DFT results

Within r²SCAN on HSE06 geometries, the Sb–vacancy pair (E center) in Ge (S = 1/2 center of roughly Cs symmetry in charge state 0, lattice constants from experiment) is found to have a net spin on all the Ge atoms of 0.98 electrons and a net spin on all the Sb atoms of 0.01 electrons.